1. CoSi2 (Fm-3m, no. 225), fluorite, under uniaxial compressive stress in the [100] direction: DFT-r2SCAN (remark: past the first instability in r2SCAN) min. phonon freq. (14% compressive strain, small-supercell q-points, excl. Γ acoustic modes, imaginary if < 0) 1.09 THz, min. phonon freq. (16% compressive strain, small-supercell q-points, excl. Γ acoustic modes, imaginary if < 0) -1.45 THz, min. phonon freq. (18% compressive strain, small-supercell q-points, excl. Γ acoustic modes, imaginary if < 0) -3.87 THz, min. phonon freq. (20% compressive strain, small-supercell q-points, excl. Γ acoustic modes, imaginary if < 0) -5.68 THz, min. phonon freq. (30% compressive strain, small-supercell q-points, excl. Γ acoustic modes, imaginary if < 0) -14.31 THz
2. Si2W (I4/mmm, no. 139), C11b crystal, stretched in the [100] direction, cell otherwise free to relax: DFT-r2SCAN (remark: past the first instability in r2SCAN) lowest vibrational frequency of a small supercell strained 15% in tension (rigid translations removed, imaginary shown as negative) -2.03 THz
3. Al (Fm-3m, no. 225), constant hydrostatic P = −2 GPa, tension ∥ [100], other σ_ij relaxed, σ and ε referenced to the state under P alone: DFT-r2SCAN (remark: past the first instability in r2SCAN) lowest vibrational frequency of a small supercell strained 20% in tension (rigid translations removed, imaginary shown as negative) -1.29 THz, lowest vibrational frequency of a small supercell strained 22.5% in tension (rigid translations removed, imaginary shown as negative) -1.87 THz, lowest vibrational frequency of a small supercell strained 25% in tension (rigid translations removed, imaginary shown as negative) -2.26 THz
4. NTa (P-6m2, no. 187), WC prototype, isotropic in-plane tensile strain in (11-20), out-of-plane dimension relaxed: DFT-r2SCAN lowest phonon frequency at 10% biaxial strain (small-supercell wavevectors, translational modes excluded, negative if imaginary) 2.26 THz
5. Mo (Im-3m), under a constant hydrostatic pressure of 4 GPa, in shear on (112) along [-1-11], other stresses relaxed, stress and strain counted from the hydrostatic state: DFT-r2SCAN lowest phonon frequency at 17.5% shear strain (small-supercell wavevectors, translational modes excluded, negative if imaginary) 2.51 THz
6. Si (Fd-3m, no. 227), constant hydrostatic P = −2 GPa, tension ∥ [100], other σ_ij relaxed, σ and ε referenced to the state under P alone: DFT-r2SCAN lowest vibrational frequency of a small supercell strained 25% in tension (rigid translations removed, imaginary shown as negative) 3.53 THz
7. Ru (P63/mmc, no. 194), uniaxial deformation normal to the (11-20) planes, Poisson effect suppressed: DFT-r2SCAN lowest vibrational frequency of a small supercell strained 9% in tension (rigid translations removed, imaginary shown as negative) 1.93 THz
8. CeO2 (Fm-3m), fluorite-type structure, in shear on (111) along [11-2], other stresses relaxed: DFT-r2SCAN lowest phonon frequency at 17.5% shear strain (small-supercell wavevectors, translational modes excluded, negative if imaginary) 0.39 THz
9. NTi (Fm-3m, no. 225), pulled along [111] under a steady isostatic pressure of 4 GPa, otherwise free to deform, stress and strain zeroed after pressurization: DFT-r2SCAN lowest vibrational frequency of a small supercell strained 15% in tension (rigid translations removed, imaginary shown as negative) 1.54 THz
10. LiNbO3 (R3c, no. 161), LiNbO3-type phase, under pure shear stress on (11-20) along [1-100]: DFT-r2SCAN frequency of the softest zone-centre optical mode under 15.8% shear strain (negative values denote imaginary modes) 3.32 THz
11. B2Zr (P6/mmm, no. 191), AlB2-type phase, under pure shear stress on (11-20) along [0001]: DFT-r2SCAN (remark: past the first instability in r2SCAN) lowest phonon frequency at 24.5% shear strain (small-supercell wavevectors, translational modes excluded, negative if imaginary) -1.73 THz
12. C (Fd-3m, no. 227), (111)[-1-12] shear loading, all other σ_ij = 0: DFT-r2SCAN lowest phonon frequency at 26.2% shear strain (small-supercell wavevectors, translational modes excluded, negative if imaginary) 15.32 THz
13. HfO2 (P21/c), baddeleyite structure, axes a < b < c, β = 100°, in tension along [001], other stresses relaxed: DFT-r2SCAN lowest vibrational frequency of a small supercell strained 7.2% in tension (rigid translations removed, imaginary shown as negative) 2.31 THz
14. InP (F-43m), in compression along [100], other stresses relaxed: DFT-r2SCAN min. phonon freq. (24% compressive strain, small-supercell q-points, excl. Γ acoustic modes, imaginary if < 0) 1.44 THz
15. W (Im-3m, no. 229), under equibiaxial tensile strain in the (100) plane, relaxed along the normal: DFT-r2SCAN lowest phonon frequency at 8% biaxial strain (small-supercell wavevectors, translational modes excluded, negative if imaginary) 2.41 THz
16. AlNi (Pm-3m, no. 221), tensile loading in the [110] direction, uniaxial stress state: DFT-r2SCAN lowest vibrational frequency of a small supercell strained 7.5% in tension (rigid translations removed, imaginary shown as negative) 1.47 THz